Simulation summary

According to r2SCAN+rVV10, the band of the wag of SH2 bonded to Zn (mixed with the rock of SH2 bonded to Zn; the higher in wavenumber of 2 such; one mode per cell) at the reacting site before the step S-H* + SiMe3(NMe2) → S-SiMe3* + HNMe2 on cubic (zinc-blende) ZnS(110) with H$_2$S adsorbed two-thirds molecularly and one-third dissociatively as SH and H, at one molecule per surface Zn site (1.2 nm² surface cell) has a wave number (harmonic) of 623 cm^-1 and a ν̃_harm with H replaced by ²H of 448 cm^-1. According to PBEsol at r2SCAN's lattice, Ti on Si's site next to interstitial N in 4H-SiC [P63mc] (4H polytype, charge 0, Cs symmetry, local vibrational mode: the highest of 2, mainly a stretch of C-N) has a wave number within the harmonic approximation of 1394 cm^-1. At the rev-vdW-DF2 level, the band of the scissor of CH2 bonded to three Mo (one mode per cell) at the reacting site after the step Me* → CH2* + H* (earlier: Me is adsorbed alone) on bare molybdenum (110) substrate (1.1 nm² surface cell) (remark: such values missed their lab check in r2SCAN+rVV10; the product may have lower forms) shows a wave number (harmonic) of 1392 cm^-1. According to DFT (r2SCAN), interstitial H next to interstitial H in HfO2 [Pca21] (charge -2, C1 symmetry, local vibrational mode: the 5th highest of 6, shared by the defect's H and H) has a wave number within the harmonic approximation of 1074 cm^-1.